Computed values

Al4CO4 (space group Cmc21); r²SCAN+rVV10 (remark: with a line 77% as strong at 831 cm⁻¹); strongest Raman line between 700 and 1400 cm⁻¹ 715 cm⁻¹